DFT results

Fe7O12 (space group R-3) / r²SCAN+U / formation enthalpy: -1.4 eV per atom
Mg1 Na1 O4 V1 (space group R3̄, #148) / r²SCAN+rVV10 / formation enthalpy: -2.7 eV per atom
Ag2 S11 Se7 (space group P1, #1) / PBE / formation enthalpy: 0.0 eV per atom
Rb1 Te1 Tl1 (space group P4/nmm, #129) / r²SCAN+rVV10 / formation enthalpy: -0.8 eV per atom
B2 Fe1 Rh4 Sc2 Ti1 (space group P4/mbm, #127) / r2SCAN / formation enthalpy: -0.8 eV per atom
M'-LuTaO₄ (space group P2/c, #13) / r2SCAN / formation enthalpy: -3.5 eV per atom
Bi4 Gd3 Ni3 (space group I4̄3d, #220) / r2SCAN / formation enthalpy: -0.6 eV per atom
Fe2VAl (space group I4/mmm), no spin / r2SCAN / formation enthalpy: -0.2 eV per atom